Computed values

Sn5Si in P-3m1 by r2SCAN -> C44 24.21 GPa, Poisson's ratio (Voigt–Reuss–Hill average) 0.251, Vickers hardness (empirical model) 4.293 GPa, vL (polycrystal) 4.026 km s⁻¹, shear sound speed (polycrystalline) 2.321 km s⁻¹, Debye temperature (elastic) 240.2 K
Ga2NP in P-4m2 by PBE -> C44 81.60 GPa
ilmenite-type MgSnO3 by rigid-ion Morse (force field) -> C44 53.96 GPa
alpha-MnS in Fm-3m by r2SCAN (remark: not the ground state) -> C44 46.13 GPa, largest atomic spin magnetic moment 4.456 μB, Poisson's ratio (Voigt–Reuss–Hill average) 0.260, vL (polycrystal) 5.804 km s⁻¹, shear sound speed (polycrystalline) 3.306 km s⁻¹, Debye temperature (elastic) 419.2 K [measured: C44 52 GPa (NaCl structure), ordered moment 5 μB (α, for Mn, 4.2 K), Debye temperature 299 K (diffraction, divalent-ion scattering factors, X-ray Debye-Waller factors)]